Computed values

- Pb$_{3}$HfNb$_{2}$O$_{9}$ (Cmmm): r²SCAN longest Nb bond length in the first coordination shell 2.045 Å
- ordered Ba$_{0.5}$Sr$_{0.5}$HfO$_{3}$ (Fm$\bar{3}$m), ε$_{biax}$ = +0.5% in the (111) plane: PBE calculated min. direct gap 3.566 eV
- moncheite (PtTe$_{2}$), +1% strain applied along the [0001] axis: r2SCAN+D3(BJ) cell parameter a 4.035 Å, lattice constant c 5.296 Å, calculated density 10.01 g/cm³, ⟨d$_{NN}$⟩ 2.699 Å, shortest Pt nearest-neighbour distance 2.699 Å, longest Pt bond length in the first coordination shell 2.699 Å [experiment: unstrained PtTe2 (CdI2 type (C6), P-3m1): a = 4.01, c = 5.2 Å; unstrained PtTe2 (moncheite, P-3m1): density = 10.16 g/cm³]
- Sc2GaAlO6 (P-6m2), -1.2% biaxial strain in the (0001) plane: PBEsol average volume per atom 11 Å³/atom